Formula	Space group	System	Theory	Remark	Result
Mg-Pd-Ga compound Mg3Pd4Ga2	P-3m1	-1.2% (0001) biaxial strain	HSE06 hybrid DFT	doubtful	ΔE vs. the undeformed cell 3.164 meV atom⁻¹
manganese gallium silicide (Mn2Ga2Si)	P-3m1	ε_biax = -3% in the (0001) plane, all other strains zero	DFT (PBEsol)	-	ΔE vs. the undeformed cell 30.70 meV atom⁻¹; half-trace of the in-plane stress tensor (compression negative) -12.69 GPa
C2H12F6N6Ti	C2/m	+1.2% (001) biaxial strain	SevenNet-0+D3(BJ) (machine-learned potential)	-	ΔE vs. the undeformed cell 0.621 meV atom⁻¹; half-trace of the in-plane stress tensor (compression negative) 0.831 GPa
calcium lanthanum indium sulfide (Ca2LaInS4)	P2/m	+1.2% (001) biaxial strain	PET-OMat-S (machine-learned potential)	-	ΔE vs. the undeformed cell 1.739 meV atom⁻¹; half-trace of the in-plane stress tensor (compression negative) 0.892 GPa
Cu-In-Ga compound Cu2InGa4	C2/m	ε_biax = +3% in the (100) plane, all other strains zero	DFT (PBEsol)	doubtful	ΔE vs. the undeformed cell 13.25 meV atom⁻¹
rutile vanadium(IV) oxide	-	-2.25% strain applied along the [110] axis	MACE-MPA-0 (machine-learned potential)	-	ΔE vs. the undeformed cell 4.989 meV atom⁻¹; longitudinal stress in uniaxial tension (+) or compression (−) -6.987 GPa
La-Pd-Au-In compound La12PdAuIn4	P-62m	-1.5% (0001) biaxial strain	HSE06 hybrid DFT	doubtful	ΔE vs. the undeformed cell 2.430 meV atom⁻¹
CuInSi2O6	R3	+1% biaxial strain in the (0001) plane	r2SCAN meta-GGA	-	ΔE vs. the undeformed cell 2.694 meV atom⁻¹; half-trace of the in-plane stress tensor (compression negative) 4.699 GPa
manganese cobalt indium nitride (MnCo2InN)	P4/mmm	-0.8% strain applied along the [001] axis	DFT (PBEsol)	-	ΔE vs. the undeformed cell 0.431 meV atom⁻¹; longitudinal stress in uniaxial tension (+) or compression (−) -0.862 GPa
Ge2Bi2S2Te3	R3m	-1.6% biaxial strain in the (0001) plane	r2SCAN+rVV10	-	ΔE vs. the undeformed cell 4.117 meV atom⁻¹; half-trace of the in-plane stress tensor (compression negative) -1.450 GPa
Os-Ru-Rh compound OsRuRh8	P2/m	-2% (100) biaxial strain	r2SCAN meta-GGA	doubtful	ΔE vs. the undeformed cell 23.51 meV atom⁻¹
Fe-Co compound FeCo7	Fm-3m	-2% (001) biaxial strain	MEAM (force field)	-	ΔE vs. the undeformed cell 7.285 meV atom⁻¹; half-trace of the in-plane stress tensor (compression negative) -5.330 GPa